Simulation summary

* Sn2S3Se (Ima2), Te substituting for Se, 1 in 4: DFT-LDA (remark: doubtful) substitutional energy 0.57 eV
* clinopyroxene CaFeO<sub>6</sub>Si<sub>2</sub>, N<sub>O</sub> defect (site 1 of 3), x_N = 4.17%: GGA-PBEsol a 9.921 Å, cell length b 8.832 Å, lattice constant c 5.213 Å, mean shortest interatomic distance from the doping site 1.652 Å, per-atom volume change ΔV/V<sub>0</sub> 0.092 %
* ordered Mg<sub>0.5</sub>Zn<sub>0.5</sub>SiN<sub>2</sub> (P2<sub>1</sub>), v<sub>N</sub><sup>0</sup> defect (site 1 of 4), calculated in a cell of 32 atoms: r²SCAN net μ<sub>spin</sub> per cell 1 Bohr magnetons, maximum local spin moment 0.071 Bohr magnetons
* Li3Ag3Sn2 (Pmmm): rSCAN N(E) within ~0.4 eV of E<sub>F</sub> 0.297 states/eV per atom
* ordered In<sub>0.5</sub>Ga<sub>0.5</sub>Se (R3m), ultrathin sheet, 2-layer stack: DFT-LDA (remark: doubtful) E<sub>vac</sub> − E<sub>VBM</sub> 5.96 eV
* Co (Fm-3m), (111) surface, 6.1 Å film: DFT-LDA (remark: doubtful: it includes the strain energy of another functional's geometry) γ<sub>surf</sub> 2.72 J/m^2; vs experiment: Co (Fm-3m): mean surface energy 2.282 J/m² (high temperature, near melting point)
* (10-10) Mo<sub>3</sub>Te<sub>3</sub>Tl surface (P6<sub>3</sub>/m), thickness t = 8.2 Å: GGA-PBE (remark: doubtful: it includes the strain energy of another functional's geometry) γ<sub>surf</sub> 0.06 J/m^2
* (010) AsClFe surface (Pmn2<sub>1</sub>), thickness t = 22.9 Å: r²SCAN (remark: doubtful: it includes the strain energy of another functional's geometry) γ<sub>surf</sub> 1.76 J/m^2